First-principles data

We ran transition-state theory on HSE06-D3(BJ)//r²SCAN+rVV10 on the reaction O-H* + Ru(acac)2(CO)2 → O-Ru(acac)(CO)2* + Hacac (Ru(acac)2(CO)2 = bis(acetylacetonato)dicarbonylruthenium) at a full inhibitor layer of acetic acid (bound by AcOH + OH* → C2H3O2* + H2O; 3.4 per nm²) on amorphous SiO2 with 4.1 OH/nm² (1.45 nm² cell, gas at 10 Pa) (remark: not checked against measurements; crowded by its periodic images; from a constrained structure, not a true saddle; one patch of a glass that a learned potential made; other bonds change too; the slab has a lower form; with estimated vibrations) and found that its log10 of the rate constant of the reaction from the adsorbed state in s⁻¹ (250 °C) is -12.2.

We ran transition-state theory on rev-vdW-DF2//r²SCAN+rVV10 on the reaction [C2H5S]* + MoO2Cl2 → Cl* + [C2H5S]MoO2Cl* at a full inhibitor layer of ethanethiol (bound by EtSH → C2H5S* + ½ H2; 5.9 per nm²) on clean Mo(110) surface (1.54 nm² cell, gas at 10 Pa) (remark: not checked against measurements; from a constrained structure, not a true saddle; its electronic state is in doubt; the adsorbed precursor is ionized, so this holds only at about one per cell; the top may be a constrained point on the way into the layer; with estimated vibrations) and found that its log10 of the rate constant of the reaction from the adsorbed state in s⁻¹ (400 °C) is 0.6.

We ran transition-state theory on rev-vdW-DF2//r²SCAN+rVV10 on the reaction N-H* + HfCp(NMe2)3 → N-Hf(C5H5)(NMe2)2* + HNMe2 (HfCp(NMe2)3 = (cyclopentadienyl)tris(dimethylamido)hafnium) at a full inhibitor layer of butylamine (bound by BuNH2 → C4H11N*; 1.7 per nm²), less one molecule per cell, on a-Si3N4 with 4.3 NH2/nm² and 4.3 NH/nm² (1.16 nm² cell, gas at 10 Pa) (remark: not checked against measurements; its edge-sharing tetrahedra may be unusually reactive; one patch of a glass that a learned potential made; the slab has a lower form; with estimated vibrations) and found that its log10 of the rate constant of the reaction from the adsorbed state in s⁻¹ (250 °C) is 0.9.

We ran transition-state theory on rev-vdW-DF2//r²SCAN+rVV10 on the reaction Mo(CO)6 → Mo(CO)5* + CO at a full inhibitor layer of CF3COOH (bound by CF3COOH + OH* → C2O2F3* + H2O; 3.6 per nm²), less one molecule per cell, on amorphous Al2O3 with 7.2 OH per nm² (1.11 nm² cell, gas at 10 Pa) (remark: not checked against measurements; one patch of a glass that a learned potential made; the slab has a lower form; with estimated vibrations) and found that its log10 of the rate constant of the reaction from the adsorbed state in s⁻¹ (250 °C) is -3.1.

When the reaction O-H* + Hf(MeCp)2Me(OMe) → O-Hf(MeCp)2Me* + MeOH (Hf(MeCp)2Me(OMe) = methoxo(methyl)bis(methylcyclopentadienyl)hafnium) at a full inhibitor layer of aniline (bound by aniline + OH* → C6H6N* + H2O; 4.2 per nm²) on amorphous HfO2 with 6.7 OH/nm² (1.19 nm² cell, gas at 10 Pa) is calculated with transition-state theory on ωB97M-V//r²SCAN+rVV10 (remark: not checked against measurements; a surface atom is drawn up, over an unknown barrier; from a constrained structure, not a true saddle; one patch of a glass that a learned potential made; with estimated vibrations), the log10 of the rate constant of the reaction from the adsorbed state in s⁻¹ (250 °C) is -27.3.

We ran transition-state theory on rev-vdW-DF2//r²SCAN+rVV10 on the reaction Hf(NMe2)4 → Hf(NMe2)3* + NMe2* (Hf(NMe2)4 = tetrakis(dimethylamido)hafnium) at a full inhibitor layer of HCOOH (bound by HCOOH → CHO2* + ½ H2; 7.6 per nm²) on clean Ru(0001) surface (1.57 nm² cell, gas at 10 Pa) (remark: not checked against measurements; from a constrained structure, not a true saddle; the inhibitors move aside, over an unknown barrier; with estimated vibrations) and found that its log10 of the rate constant of the reaction from the adsorbed state in s⁻¹ (250 °C) is -40.7.

When the reaction [C4H9S]* + SiH3(NiPr2) → NiPr2* + [C4H9S]SiH3 (SiH3(NiPr2) = (diisopropylamino)silane) at a full inhibitor layer of butanethiol (bound by BuSH → C4H9S* + ½ H2; 6.1 per nm²), less one molecule per cell, on clean Cu(111) surface (1.48 nm² cell, gas at 10 Pa) is calculated with transition-state theory on optB88-vdW//r²SCAN+rVV10 (remark: not checked against measurements; a surface atom is drawn up, over an unknown barrier; from a constrained structure, not a true saddle; with estimated vibrations), the log10 of the rate constant of the reaction from the adsorbed state in s⁻¹ (250 °C) is -19.4.

When the reaction [C2F3O2]* + Ru(tmm)(CO)3 → [C2F3O2]Ru(tmm)(CO)2* + CO (Ru(tmm)(CO)3 = tricarbonyl(trimethylenemethane)ruthenium) at a full inhibitor layer of CF3COOH (bound by CF3COOH → C2O2F3* + ½ H2; 5.6 per nm²) on bare TiN(100) (1.78 nm² cell, gas at 10 Pa) is calculated with transition-state theory on rev-vdW-DF2//r²SCAN+rVV10 (remark: not checked against measurements; from a constrained structure, not a true saddle; its electronic state is in doubt; with estimated vibrations), the log10 of the rate constant of the reaction from the adsorbed state in s⁻¹ (250 °C) is -66.9.

We ran transition-state theory on HSE06-D3(BJ)//r²SCAN+rVV10 on the reaction HfCl4 → HfCl4* (between the inhibitors) at a full inhibitor layer of 3-hexyne (bound by hexyne + H* → C6H11*; 2.7 per nm²) on amorphous TiO2 with 4.1 OH/nm² (1.46 nm² cell, gas at 10 Pa) (remark: not checked against measurements; a lower path may exist; from a constrained structure, not a true saddle; one patch of a glass that a learned potential made; the top may be a constrained point on the way into the layer; with estimated vibrations) and found that its log10 of the rate constant of the reaction from the adsorbed state in s⁻¹ (250 °C) is -4.7.

We ran transition-state theory on rev-vdW-DF2//r²SCAN+rVV10 on the reaction HfCp(OMe)3 → Hf(C5H5)(OMe)2* + OMe* (HfCp(OMe)3 = (cyclopentadienyl)trimethoxohafnium) on clean W(110) surface (1.13 nm² cell, gas at 10 Pa) (remark: this method missed its lab check on sticking probabilities) and found that its log10 of the rate constant of the reaction from the adsorbed state in s⁻¹ (250 °C) is 8.0.

We ran transition-state theory on optB88-vdW//r²SCAN+rVV10 on the reaction Hf(MeCp)2Me2 → Hf(MeCp)2Me* + Me* (opening one of the surface's Si-Si bonds; Hf(MeCp)2Me2 = dimethylbis(methylcyclopentadienyl)hafnium) on Si(100)-(2×1) with H-Si-Si-H surface dimers (one H per dimer atom) (1.18 nm² cell, gas at 10 Pa) (remark: r2SCAN+rVV10 missed its lab check on sticking probabilities; a lower path may exist; a structure isn't fully relaxed; crowded by its periodic images; with estimated vibrations) and found that its log10 of the rate constant of the reaction from the adsorbed state in s⁻¹ (250 °C) is -6.1.

When the reaction [C2H3O2]* + MoCl5 → Cl* + [C2H3O2]MoCl4* at a full inhibitor layer of acetic acid (bound by AcOH + OH* → C2H3O2* + H2O; 3.9 per nm²), less one molecule per cell, on amorphous Ta2O5 with 4.7 OH/nm² (1.27 nm² cell, gas at 10 Pa) is calculated with transition-state theory on HSE06-D3(BJ)//r²SCAN+rVV10 (remark: not checked against measurements; a higher saddle may lie on the way; an unconfirmed saddle; one patch of a glass that a learned potential made; other bonds change too; the slab has a lower form; with estimated vibrations), the log10 of the rate constant of the reaction from the adsorbed state in s⁻¹ (400 °C) is 9.2.